Computed values

r2SCAN+rVV10 predicts that C30H18 in P21/c, No. 14 (at 2 GPa) has a calculated smallest direct gap of 2.564 eV.
r2SCAN+D4 predicts that CH4N2Se in P-421m, No. 113 (biaxial ε_∥ = +1%, (001) plane) (remark: doubtful: the result may have an error that comes from the set-up or the analysis) has an electron effective mass of 2.06 electron masses.
r2SCAN+D3(BJ) gives HfTiZr2Se8 in C2 (on the lattice of HfTiZr2S8) a mean distance to the nearest neighbour of 2.577 Å and a mean distance from the Se site to its 3 nearest neighbours of 2.609 Å.
r²SCAN gives Pb2AlNbO6 in Fm-3m (-1.2% uniaxial strain along [110]) a hole mass (harmonic mean over directions) of 0.444 m_e, an energy relative to the unstrained cell of 1.579 meV/atom and a uniaxial stress, positive in tension of -3.246 GPa.
r2SCAN+rVV10 predicts that C10H6Cl2N2S2 in P-1, No. 2 (at 2 GPa) has a calculated smallest direct gap of 2.463 eV.
r2SCAN+D3(BJ) predicts that Bi2Sr3Se6 in R-3m, No. 166 (-2.4% [1-100] uniaxial strain) has an electron effective mass of 0.29 electron masses.
MACE-MPA-0 (machine-learned potential) gives Ti4C2PSe in P-6m2 a lowest optical phonon at the zone centre (negative if imaginary) of 130.8 cm⁻¹.
HSE06 gives Na2CaHfTe4 in P2/m (+1% biaxial strain in the (010) plane) a calculated smallest direct gap of 0.859 eV, an energy relative to the unstrained cell of 1.161 meV/atom and a mean in-plane stress, positive in tension of 0.598 GPa.
HSE06 gives wurtsalt ZrZnN2 in P3m1, No. 156 a calculated smallest direct gap of 3.958 eV, a hole mass (harmonic mean over directions) of 0.457 m_e, a shear modulus (Hill average) of 91.87 GPa, a Young's modulus (Hill average) of 238.2 GPa, an elastic constant C11 of 372.5 GPa and an elastic constant C12 of 138.8 GPa.
HSE06 gives SnCd3STe3 in P3m1 a formation energy of -0.48 eV per atom.
r2SCAN+D3(BJ) predicts that AlSF in Amm2, No. 38 has a calculated smallest direct gap of 3.371 eV.
MVS gives Pb2SiGe2 in Cm, No. 8 a calculated band gap of 0.00 eV.